Computed values

Formula & Space group & Case & Functional & Result \\
\hline
orthorhombic Ag2HgGeO4(100) surface & Fmm2 & - & r2SCAN & surface energy γ 0.45 J/m² \\
HfZr2N & Cmc21 & - & r2SCAN & charge-current spin polarization Pj (majority spin positive) 0.00 %; lowest intraband plasma frequency over all polarization directions 1.61 eV; free-carrier plasma frequency along the direction where it is highest 3.26 eV; bulk resistivity times mean free path, ρ0λ 22.7 10⁻¹⁶ Ω m²; product of bulk resistivity and mean free path along the most favourable axis 16.3 10⁻¹⁶ Ω m²; resistivity times electron mean free path along the axis where the product is largest 45.7 10⁻¹⁶ Ω m² \\
Ni7Al & I4/mmm & - & r2SCAN & net magnetic moment μ 0.47 μ_B/atom \\
orthorhombic ordered Hf0.5Ti0.5O2 & P2_12_12 & - & HSE06 & theoretical min. direct gap 4.34 eV \\
Nb5GaC2 & Immm & (015) surface & r2SCAN & surface energy γ 2.34 J/m² \\
tetragonal ordered GaSb0.5P0.5 & I-42d & temperature: 300, bands: hse06, carriers: electrons, doping: 19 & phonons at Γ and the response to a field (r²SCAN) & εs (AMSET input) 14.0; effective POP energy 38 meV \\
monoclinic InTaO4 & - & gap: G0W0 & r²SCAN with the gap of G0W0@r²SCAN, with independent particles & maximum principal long-wavelength index of refraction 2.06; WDD single-effective-oscillator energy Eo 9.8 eV \\
orthorhombic palladium indium germanide (Pd4InGe) & Pmc2_1 & - & r²SCAN, with independent particles & extinction coefficient k of the film at 248 nm 1.82; film refractive index at 248 nm 1.83 \\